Calculated properties

With r2SCAN+rVV10, we obtain for CoCp(CO)2 adsorbed on Si(111), with one H on each top Si atom (undissociated, 0.87 molecules/nm²) a shortest non-bonded adsorbate Co to surface H distance of 3.31 Å, a largest Co-C bond length change upon adsorption of -0.037 Å and a largest C-C bond length change upon adsorption of -0.037 Å.
Calculations on dicobalt hexacarbonyl tert-butylacetylene adsorbed on amorphous SiO2 with 4.1 OH per nm² (undissociated, 0.69 molecules/nm²) with r2SCAN+rVV10 (remark: one small patch, and a learned potential made the glass; the surface is metastable, as it has a lower form) yield a shortest non-bonded adsorbate Co to surface H distance of 2.90 Å and a largest Co-C bond length change upon adsorption of 0.033 Å.